Simulation summary

Within HSE06 on r2SCAN geometries, a Zn atom (bonded to 4 O at 1.88 to 2.12 Å) in amorphous oxide of In and Zn in the atomic ratio 1:5 (defect-free, quenched sample 3) (remark: such values missed their lab check; a learned potential made the glass) is found to have a ⁶⁷Zn NMR quadrupolar coupling parameter C_Q of 39.7 MHz.
Within r²SCAN, a Zn atom (bonded to 5 O; to 4 O without the defect; 3.22 Å from the defect) at an O vacancy (charge 0; the missing O was bonded to 2 Ga and 1 Zn; nearest metals Zn at 1.5 Å, Ga at 1.9 Å, Ga at 2.4 Å, Ga at 2.9 Å and Zn at 3.2 Å) in amorphous oxide of Ga and Zn in the atomic ratio 1:2 (remark: such values missed their lab check; a learned potential made the glass; includes a lasting rearrangement of the glass) is found to have a ⁶⁷Zn NMR quadrupolar coupling parameter C_Q of -8.7 MHz and an electric-field-gradient (EFG) asymmetry η of 0.48.
Within HSE06 on r2SCAN geometries, a Zn atom (bonded to 4 O; 3.62 Å from the defect) at interstitial H (charge -1; as a hydroxyl; nearest metals Zn at 2.3 Å, Zn at 2.4 Å, Zn at 2.6 Å, Ga at 2.6 Å and Zn at 2.6 Å) in amorphous oxide of Ga and Zn in the atomic ratio 1:5 (remark: such values missed their lab check; a learned potential made the glass; metals trap two of the electrons, and in HSE06 such forms are almost never as stable as charge +1; includes a lasting rearrangement of the glass) is found to have a ⁶⁷Zn NMR quadrupolar coupling parameter C_Q of 23.2 MHz.